Simulation summary

* SnWMo2O8 [P-1]: Boltzmann equation in the hybrid HSE06 relative weight of the Wigner coherence term in κ_lat at 300 K (BTE with the HSE06 hybrid functional) 2.25 %, HSE06 mean relative line width of the phonon modes at 300 K from the Peierls-Boltzmann equation 0.86 %
* Gd2HfO5 [Cmcm]: Boltzmann equation in the hybrid HSE06 relative weight of the Wigner coherence term in κ_lat at 300 K (BTE with the HSE06 hybrid functional) 3.47 %, HSE06 mean relative line width of the phonon modes at 300 K from the Peierls-Boltzmann equation 1.84 %
* BeGa2O4 [Pnma]: Boltzmann equation in the hybrid HSE06 relative weight of the Wigner coherence term in κ_lat at 300 K (BTE with the HSE06 hybrid functional) 5.00 %, lattice thermal conductivity anisotropy ratio κ_max/κ_min at 300 K (BTE, HSE06) 1.98, phonon thermal conductivity κ_ph at 300 K in the direction of poorest heat conduction, calculated with HSE06 6.80 W/m-K, HSE06 mean relative line width of the phonon modes at 300 K from the Peierls-Boltzmann equation 1.60 %, direction-averaged lattice thermal conductivity κ_lat at 300 K from the HSE06 phonon BTE 10.22 W/m-K
* CaSc2O4 [Pnma]: Boltzmann equation in the hybrid HSE06 relative weight of the Wigner coherence term in κ_lat at 300 K (BTE with the HSE06 hybrid functional) 10.29 %, lattice thermal conductivity anisotropy ratio κ_max/κ_min at 300 K (BTE, HSE06) 2.37, HSE06-BTE phonon thermal conductivity at 300 K, minimised over all directions 4.64 W/m-K, HSE06 mean relative line width of the phonon modes at 300 K from the Peierls-Boltzmann equation 1.92 %, direction-averaged lattice thermal conductivity κ_lat at 300 K from the HSE06 phonon BTE 6.78 W/m-K, orientation-averaged phonon thermal conductivity at 300 K for a crystallite size of 20 nm, calculated with the HSE06 hybrid functional 3.8 W/m-K